Computed values

crystal; symmetry; case; functional; remark; vacuum work function [eV]
MnCo3Ga4; P4/mmm, tetragonal; (110)-oriented surface, 5.9 Å thick film; HSEsol; doubtful; 4.51
Mn3Co; P4/mmm, tetragonal; (110)-oriented surface, 5.9 Å thick film; r²SCAN; doubtful; 4.19